Computed values

When an undercoordinated C site (three Si neighbors, one dangling bond) to which Cl has been added near the boundary between Al2O3 and 4H-SiC(0001) (in the 4H-SiC, 1.0 Å away from interface 2 with Al2O3, C face (000-1)) is calculated with DFT-r2SCAN (remark: one site in one model; a metastable level in HSE06; a lower structure may be missing; includes a wider rearrangement of the stack; involves a charge that breaks a bond of the interface's own; the carrier is trapped on other atoms nearby; the same calculation in HSE06 missed its lab check), the transition level above valence band of 4H-SiC (0/-2) is 0.46 eV and the transition level above valence band of 4H-SiC (-1/-2) is 0.10 eV.

When the removal of one surface atom as SnF4(g) on initially bare rutile SnO2(110), after adsorbing 4.7 HF per nm² (1.29 nm² cell) is calculated with HSE06//r2SCAN+rVV10 (remark: not checked against measurements; an upper bound; sensitive to the slab's thickness), the removal energy (at the easiest site found, with any ligands taken from the surface) is 6.80 eV.

We ran HSE06 on r2SCAN geometries on an O atom (bonded to 2 In and 2 Zn at 1.94 to 2.20 Å) in amorphous phase of In-Ga-Zn-O with 1:1:4 cation stoichiometry (pristine structure from quench run 5) (remark: such values missed their lab check; a learned potential made the glass) and found that its quadrupole coupling C_Q of ¹⁷O is 3.57 MHz.

When a self-supporting film (orientation (10-10), thickness 2.91 nm) of trigonal Cu2Al3 (P-3m1, No. 164) (25-atomic-layer slab, Al termination on both surfaces, 300 K, current ∥ [1-210]) is calculated with RPBE on rescaled r2SCAN geometries (remark: not checked against measurements), the ballistic conductance per width is 21.4 G₀/nm, the ballistic conductance per cross-sectional area is 0.560 ×10¹⁵ S/m², the ratio to the bulk's ballistic conductance per area is 0.921 and the ratio to the bulk's conductivity (at the same constant relaxation time) is 0.728.

When an ordered monolayer of the carboxylic acid C11H5F17O2 (R-COOH → RCOO* + ½ H2, R = 1H,1H,2H,2H-perfluorodecyl) on pristine (100) face of ZrN (areal density 3.18 nm⁻², 2-molecule supercell) is calculated with BEEF-vdW on rev-vdW-DF2 geometries (remark: not checked against measurements), the reaction energy per molecule (from the uncoated surface and the gas, negative if favourable) is -3.59 eV and the work function of the uncoated surface is 2.70 eV.

We ran DFT-r2SCAN on a Ga atom (with a share of the trapped electrons; neighbours O at 1.89, 1.90, 1.95 and 2.10 Å; nearest metal Ga at 2.38 Å; 1.45 Å from the defect) at an O vacancy with one H 3.9 Å away (charge -1; as H on metal; the missing O was bonded to 2 Ga and 2 Zn; the metals nearest to the vacant site are Ga at 1.4 Å, Ga at 1.7 Å, Ga at 2.1 Å, Ga at 3.0 Å and Ga at 3.6 Å) in amorphous gallium zinc oxide with an atomic Ga:Zn ratio of 5:1 (remark: not checked against measurements; a learned potential made the glass; metals trap two of the electrons; without the cell's charged background, about 0.2 eV higher per unit of positive charge; with the core hole its sign may differ) and found that its initial-state Ga 1s binding-energy shift (relative to its element's mean in the defect-free film) is -0.43 eV and its initial-state Ga 1s binding-energy shift (relative to the same atom without the defect) is -0.41 eV.

When the gas-phase ion-pair formation e⁻ + GeMe3(NiPr2) → GeMe3⁻ + NiPr2⁺ (rearranged) + e⁻ is calculated with ωB97M-V//ωB97X-D3(BJ) (remark: not checked against measurements), the thermochemical threshold energy at 0 K is 6.51 eV.

We ran ωB97M-V/SMD//B3LYP-D4 on Ga-N bond breaking by HF2⁻(aq) in GaN modeled as a Ga(NH2)2(NH3)-NHGa(NH2)2(NH3) cluster (explicit solvation by 3 further H2O, 1 mol dm⁻³ etchant, mechanism in which the metal first coordinates the new ligand) (remark: this method missed its lab check; includes the metal's uptake of water; the metal may hold too few waters; forms with a further bridge, which can be much lower, were left out) and found that its Gibbs energy of the reactant complex relative to the separated reactants (25 °C) is -118.7 kJ/mol, its Gibbs energy of the first transition state relative to the separated reactants (Ga-F forms, 25 °C) is -83.6 kJ/mol, its Gibbs energy of the intermediate relative to the separated reactants (with the bond whole and a new group other than water on the metal, 25 °C) is -104.8 kJ/mol, its Gibbs energy of the second transition state relative to the separated reactants (Ga-N breaks, 25 °C) is -66.3 kJ/mol and its Gibbs energy of the product complex relative to the separated reactants (25 °C) is -111.1 kJ/mol.

We ran r2SCAN+rVV10 on Hf0.5Zr0.5O2:Sr (Pca2₁, 3.12% cation-site substitution, 1.56% of O sites vacant for charge balance) (Zr16Hf15SrO63 SQS (one configuration), (001) film strained biaxially by +2%, collective polarization reversal, o-t-o path) (remark: not checked against measurements; the band's highest image may be no saddle; the tetragonal structure is no minimum here, so the path may pass by others) and found that its switching barrier is 52.5 meV per formula unit.

When the Ruddlesden-Popper phase Sr5Ti4O13 with 2 La-for-Sr and 2 Na-for-Sr substitutions per 2 formula units (lowest-energy arrangement among those sampled, no residual stress, space group P1, a ≤ b on the ideal RP lattice, single domain, 0 K, constant-strain conditions) is calculated with r2SCAN+rVV10 with PBEsol's Born charges and ε∞ (remark: this method missed its lab check; a very soft mode makes the permittivity uncertain along one axis; its symmetry isn't settled; its force constants are noisier than usual), the lowest principal static permittivity is 27.1, the middle principal static permittivity is 116 and the lower bound on the highest principal static permittivity is 170.

We ran r2SCAN+rVV10 on the reaction Hf-O + HBr → Hf-Br + H-O of one molecule with one Hf-O bond in amorphous Hf2Si2O5N2 (at one 2.05 Å bond picked for a low transition state, with the attacked Hf bonded to 4 O and 1 N, and the leaving O to 1 Si and 1 Hf at an angle of 139° to the bond) (remark: this method missed its lab check on reaction energies; a learned potential made the glass; other bonds change too; the search is unsure in glasses with a metal; the molecule splits at another bond first; the attacked bond doesn't fully break) and found that its reaction energy (from the free gas and the empty glass, negative if favourable) is -1.28 eV.

We ran RPBE//rev-vdW-DF2 on the reaction Ir(Cp)* + H* → Ir* + CpH* on Ir(100) (remark: only an estimate, as no saddle converged) and found that its activation barrier from the separately adsorbed reactants is 2.54 eV.

When a single Pt adatom on one layer of pseudomorphic Cu on Pt(111) is calculated with transition-state theory on PBEsol (remark: not checked against measurements; the added element's arrangement is assumed; the prefactor is assumed, and may be tenfold off; only a scale, as the barrier is under 3 kT), the rate per path of exchange with a surface atom (400 °C) is 7.2e+11 s⁻¹.

When the reaction N-H* + SiH3(NsBu2) → N-SiH3* + HNsBu2 (first ligand exchange; NsBu2 = di-sec-butylamido) on β-Si3N4(0001) with 6.0 NH2 and 6.0 NH per nm² (1.50 nm² cell) is calculated with r2SCAN+rVV10 (remark: this method missed its lab check on barriers), the activation barrier (from the adsorbed state) is 1.41 eV, the transition-state energy (relative to the separated reactants) is 0.77 eV, the reverse barrier (from the adsorbed products) is 1.41 eV and the overall barrier (largest rise from any state to a later one, desorption included) is 1.41 eV.

When a Zn(Al)-Zr(Al) pair in sapphire (aluminium oxide) (charge +1, spin 1/2, about C1 symmetry, nucleus: Zn with 5 O at 1.88 to 2.23 Å, part of the defect, 2.41 Å from the atom with the most spin) is calculated with DFT-HSE06 (remark: the isotropic part lacks core polarization), the isotropic ⁶⁷Zn hyperfine coupling a is -17.6 MHz and the axial ⁶⁷Zn hyperfine coupling b (A∥ = a + 2b) is 3.18 MHz.

We ran DFT-HSE06 on an As(Si)-Sn(Si) pair in low quartz (silicon dioxide) (q = 0, S = 1/2, approximately C1 symmetry) (remark: this charge is never the stable one) and found that its net spin on all the As atoms is 0.43 electrons, its net spin on all the O atoms is 0.55 electrons, its net spin on all the Si atoms is 0.02 electrons and its net spin on all the Sn atoms is 0.00 electrons.